First-principles data

epsilon-Zn(OH)₂, at 300 K | r²SCAN | lattice contribution to the thermal conductivity along a within one grain of size 100 nm 3.2 W m-1 K-1 | b-axis lattice thermal conductivity of a single 100 nm grain 3.7 W m-1 K-1 | intragrain lattice thermal conductivity along c for a grain size of 100 nm 3.6 W m-1 K-1
Zn₂SnGeN₄ (Pmn2₁), at 300 K | r²SCAN | lattice contribution to the thermal conductivity along a within one grain of size 100 nm 14 W m-1 K-1 | b-axis lattice thermal conductivity of a single 100 nm grain 11 W m-1 K-1 | intragrain lattice thermal conductivity along c for a grain size of 100 nm 14 W m-1 K-1
Sc₂S₃ (C2/c), at 300 K | r²SCAN | lattice contribution to the thermal conductivity along a within one grain of size 100 nm 2.9 W m-1 K-1 | b-axis lattice thermal conductivity of a single 100 nm grain 3.2 W m-1 K-1 | intragrain lattice thermal conductivity along c for a grain size of 100 nm 3.9 W m-1 K-1
Zn₂SnO₄ (Cmmm), at 300 K | r²SCAN | lattice contribution to the thermal conductivity along a within one grain of size 100 nm 8.0 W m-1 K-1 | b-axis lattice thermal conductivity of a single 100 nm grain 5.5 W m-1 K-1 | intragrain lattice thermal conductivity along c for a grain size of 100 nm 11 W m-1 K-1
Ni₃P₂Se₈ (P3̄m1), at 600 K | r²SCAN+rVV10 | lattice contribution to the thermal conductivity along a within one grain of size 100 nm 0.81 W m-1 K-1 | b-axis lattice thermal conductivity of a single 100 nm grain 0.81 W m-1 K-1 | intragrain lattice thermal conductivity along c for a grain size of 100 nm 0.59 W m-1 K-1
titanite-type CaAlSiO₄F, at 600 K | r²SCAN | lattice contribution to the thermal conductivity along a within one grain of size 100 nm 3.7 W m-1 K-1 | b-axis lattice thermal conductivity of a single 100 nm grain 3.7 W m-1 K-1 | intragrain lattice thermal conductivity along c for a grain size of 100 nm 2.9 W m-1 K-1
alpha-P₃N₅ (C2/c), at 300 K | r²SCAN | lattice contribution to the thermal conductivity along a within one grain of size 100 nm 9.9 W m-1 K-1 | b-axis lattice thermal conductivity of a single 100 nm grain 6.4 W m-1 K-1 | intragrain lattice thermal conductivity along c for a grain size of 100 nm 8.6 W m-1 K-1
Ba₄SeS₃ (Cmmm), at 300 K | r²SCAN+rVV10 | lattice contribution to the thermal conductivity along a within one grain of size 100 nm 2.9 W m-1 K-1 | b-axis lattice thermal conductivity of a single 100 nm grain 2.7 W m-1 K-1 | intragrain lattice thermal conductivity along c for a grain size of 100 nm 3.1 W m-1 K-1